DFT results

At the r2SCAN+D3(BJ)-ATM level, ZnSrOTe (space group P6<sub>3</sub>mc) (+0.75% biaxial strain in the (10-10) plane) shows a mean electronic dielectric constant ε<sub>∞</sub> of 5.436 and a n<sub>avg</sub> (long-wavelength limit, mean over directions) of 2.332.
According to r2SCAN, MgNaP (space group P4/nmm) has a formation energy per atom of -0.77 eV per atom.
According to PET-OMat-S (machine-learned potential), FeGe<sub>3</sub>Se<sub>2</sub>Te<sub>2</sub> (space group Cm) (remark: not the ground state; without LO-TO splitting) has an ω<sub>max</sub>(Γ) of 181 1/cm.
According to r2SCAN, Ta<sub>2</sub>BaP<sub>2</sub> (space group I4/mmm) (on the lattice of BaV2P2) has an electronic DOS in a window of about ±0.2 eV centered on the Fermi energy of 0.356 states/eV per atom, a Drude ħω_p (rms average over x, y and z) of 4.398 eV, a ħω_p,ab of 5.070 eV, an intraband plasma frequency ω<sub>p</sub> (E ∥ c) of 2.574 eV, a ρ<sub>0λ</sub> averaged over transport directions of 17.81 10⁻¹⁶ Ω m² and an ab-plane ρ × λ of 14.56 10⁻¹⁶ Ω m².
At the BEEF-vdW level, Hf<sub>2</sub>AsTe<sub>2</sub> (space group C2/m) shows an atomic volume of 26.9 Å^3/atom.
According to PBEsol, InV<sub>2</sub> (space group I4/mmm) (remark: without LO-TO splitting) has an ω<sub>max</sub>(Γ) of 298 1/cm.
At the r2SCAN level, Hg6S5Se (space group C2/m) shows a theoretical electronic band gap of 0.00 eV.
According to HSEsol, ZnPd<sub>3</sub>Fe<sub>2</sub> (space group P4/mmm) has an electronic DOS in a window of about ±0.4 eV centered on the Fermi energy of 0.360 states/eV per atom, a spin polarization around the Fermi energy of -53.59 % and a largest local spin magnetic moment μ<sub>spin</sub> of 3.526 Bohr magnetons.
At the DD-RSH-CAM level, In<sub>2</sub>GaScS<sub>6</sub> (space group Pm) (on the lattice of ScGaBi2S6) shows a theoretical electronic band gap of 3.04 eV.
According to optB88-vdW, NiAs-type TiAs (at 8 GPa) has an electronic DOS in a window of about ±0.2 eV centered on the Fermi energy of 0.802 states/eV per atom and a mean carrier speed at the Fermi energy of 2.991 10⁵ m/s.
At the PBEsol level, half-Heusler IrNbGe shows a G<sub>VRH</sub> of 79.79 GPa, a Young's modulus E in the Hill approximation of 212.2 GPa, an elastic modulus C<sub>11</sub> of 286.9 GPa, an elastic modulus C<sub>12</sub> of 168.3 GPa and an elastic modulus C<sub>44</sub> of 97.36 GPa.
According to PBEsol, MgLaNi2P2 (space group P-3m1) (-1% biaxial strain in the (11-20) plane) has an atomic volume of 15.4 Å^3/atom.
According to HISS, MoNa<sub>2</sub>Br<sub>6</sub> (space group R-3) has a magnetic moment per atom of 0.22 Bohr magnetons per atom.
At the rVV10 level, ZrTeS<sub>4</sub> (space group P2/m) (+3.6% shear strain between [100] and [010]) shows a min. optical phonon freq. at Γ (imag. as negative) of 39.38 1/cm.
At the LAK level, AlGa2NAs2 (space group Imm2) (remark: doubtful: the gap is so narrow that the bands may be inverted) shows a hole effective mass (harmonic mean over directions) of 0.151 m_e.
According to GW (G₀W₀@r2SCAN), ordered Sn<sub>0.25</sub>Si<sub>0.75</sub> (space group P-4m2) (+3% uniaxial strain along [100]) has a theoretical electronic band gap of 0.70 eV.